Computed values

formula; space group; case; method; remark; theoretical band gap [eV]; experiment
monoclinic Co3 Ge4 Ir1; Pm, No. 6; -; HSE; doubtful; 0.35; -
hcp Fe; P63/mmc, No. 194; +2.25% shear deformation between [0001] and [1-100]; vdW-DF2; -; 0.00; unstrained Fe (phase not stated): band gap = 0 eV (a metal, no gap)